First-principles data

Q: What does GGA-PBEsol give for VW4C3 (I4/mcm)?
A: The density of states within about 0.4 eV of the Fermi level is 0.472 states/eV per atom.

Q: What does optB86b-vdW give for Hf5Ga3 (P63/mcm) (+1.6% biaxial strain in the (0001) plane)?
A: The density of states within about 0.4 eV of the Fermi level is 0.823 states/eV per atom, the energy relative to the unstrained cell is 8.405 meV/atom and the mean in-plane stress, positive in tension is 4.402 GPa.

Q: What does r²SCAN-L give for Al2BN2As (P3m1) (on the lattice of Al2BN2P)?
A: The density of states within about 0.4 eV of the Fermi level is 0.143 states/eV per atom.

Q: What does GGA-PBEsol give for FeF3 (Pm-3m) (spins 90° spiral) (remark: doubtful)?
A: The density of states within about 0.4 eV of the Fermi level is 0.305 states/eV per atom.

Task: estimate the revTPSS result for Ag6BiPO8 (R3).
Answer: density of states within about 0.4 eV of the Fermi level 0.459 states/eV per atom

Q: What does rev-vdW-DF2 give for HfSnSe2Te2 (Pm) (-3% biaxial strain in the (001) plane)?
A: The density of states within about 0.4 eV of the Fermi level is 0.324 states/eV per atom, the energy relative to the unstrained cell is 16.26 meV/atom and the mean in-plane stress, positive in tension is -3.036 GPa.

Q: What does GGA-PBEsol give for Sc6AlGaO (P4/nmm)?
A: The density of states within about 0.4 eV of the Fermi level is 0.957 states/eV per atom, the shear modulus (Hill average) is 51.59 GPa, the Young's modulus (Hill average) is 128.9 GPa, the highest zone-centre vibration of the computed cell is 466.3 cm⁻¹, the energy relative to the F-43m order is -0.321 meV/atom and the Poisson's ratio (Hill average) is 0.249.

Task: estimate the GGA-PBEsol result for IrMn (P4/mmm) (+1.2% shear strain between [110] and [001]).
Answer: density of states within about 0.4 eV of the Fermi level 0.985 states/eV per atom, largest spin moment on one atom 2.015 μB, energy relative to the unstrained cell 1.343 meV/atom and shear stress 2.819 GPa

Q: What does AM05 give for Ta3Mn7FeAl (P3m1)?
A: The density of states within about 0.4 eV of the Fermi level is 1.327 states/eV per atom, the spin polarisation near the Fermi level is 5.04 % and the largest spin moment on one atom is 0.889 μB.

Q: What does rev-vdW-DF2 give for Hf3SnSe7Te (P3m1) (+0.8% biaxial strain in the (0001) plane) (remark: doubtful: the average over energy may be far from the value at the Fermi level itself, and can even change the other way)?
A: The density of states within about 0.4 eV of the Fermi level is 0.213 states/eV per atom.

Task: estimate the vdW-DF2 result for FeNbF6 (Fm-3m) (spins alternating (311) planes).
Answer: density of states within about 0.4 eV of the Fermi level 0.782 states/eV per atom and largest spin moment on one atom 3.518 μB

Task: estimate the HSE result for CoNiCu9Al (P3m1).
Answer: density of states within about 0.4 eV of the Fermi level 0.257 states/eV per atom, spin polarisation near the Fermi level -0.71 % and largest spin moment on one atom 1.989 μB